{"formula": "amorphous In-Ga-Zn oxide (In:Ga:Zn = 3:2:1)", "case": "O atom (of a hydroxyl; neighbours Zn at 2.01 Å (which has 4 O), Ga at 2.03 Å (5 O), Zn at 2.12 Å (4 O); H at 0.992 Å; 0.99 Å from the defect) at interstitial H (charge +1; as a hydroxyl; nearest metals Ga at 2.4 Å, Zn at 2.4 Å, Zn at 2.6 Å, In at 2.6 Å and In at 2.7 Å)", "xc": "r²SCAN", "remark": "not checked against measurements; a learned potential made the glass; without the cell's charged background, about 0.2 eV higher per unit of positive charge; with the core hole its sign may differ", "initial-state O 1s core-level shift (CLS) from the mean O binding energy in the defect-free film [eV]": 0.32, "O 1s binding energy shift in the initial-state approximation, relative to the same atom without the defect [eV]": 0.89}
{"formula": "Pd2Al3", "sg": "P-3m1, No. 164", "case": "N substituting for Pd in an off-center position", "xc": "RPBE", "remark": "not checked against measurements; a lower pair with a displaced host atom isn't counted", "formation energy relative to the most stable N site in the extreme Pd-rich limit, where a native defect has zero formation energy [eV]": 0.31}
{"formula": "reaction of SnCl2 with HBr to form SnBrCl and HCl in the gas phase", "xc": "transition-state theory with Eckart tunneling on ωB97M-V//ωB97X-D3(BJ)", "remark": "this method missed its lab check on rates; overstated, as the saddle lies below the reactants", "log10 of the reaction efficiency k/k_coll at 100 °C in the high-pressure limit": -2.5, "log10 of the reaction efficiency k/k_coll at 200 °C in the high-pressure limit": -2.8, "log10 of the reaction efficiency k/k_coll at 300 °C in the high-pressure limit": -2.9, "log10 of the reaction efficiency k/k_coll at 400 °C in the high-pressure limit": -3.0}
{"formula": "the gas-phase reaction CoF2 + SiH4 → CoHF + SiH3F", "xc": "CCSD(T)//PBE0-D3(BJ)", "remark": "not checked against measurements; the program warned about an electronic state", "reaction enthalpy at 298 K [kJ mol⁻¹]": -15.8}